With sX-LDA, we obtain for K2PdHg2Cl8 (C2/m) (biaxial ε_∥ = +3%, (100) plane) a calculated minimum direct energy gap of 3.428 eV.

With hybrid DFT (HSE06), we obtain for calcium squarate (I4_1/amd) a calculated minimum direct energy gap of 5.572 eV.

With hybrid DFT (HSE06), we obtain for PbHfSiO5 (C2/c) (lattice parameters set to CaHfSiO5 values) a calculated minimum direct energy gap of 4.724 eV and an orientationally averaged effective hole mass (harmonic average) of 1.000 mₑ.

With GFN1-xTB (tight binding), we obtain for rutile (titanium(IV) oxide) a calculated minimum direct energy gap of 1.491 eV. Experiment gives TiO2 (P42/mnm) a smallest direct gap of 3.2 eV (rutile).

With r2SCAN-L, we obtain for C10H5F5Fe (P2_1/m) (under 1 GPa) a calculated minimum direct energy gap of 2.873 eV.

Calculations on In4Al3PAs6 (R3m) with hybrid DFT (HSE06) yield a calculated minimum direct energy gap of 1.196 eV.

Calculations on B2SbAs (Cm) (+1% axial strain in the [100] direction) with hybrid DFT (HSE06) yield a calculated minimum direct energy gap of 1.255 eV, an orientationally averaged effective hole mass (harmonic average) of 0.281 mₑ, a strain energy per atom of 1.268 meV per atom and a σ_uniaxial (tensile > 0) of 2.596 GPa.

Calculations on C38H22 (P21/c) (at 1 GPa) with non-SCC DFTB+LJ (tight binding) yield a calculated minimum direct energy gap of 1.727 eV.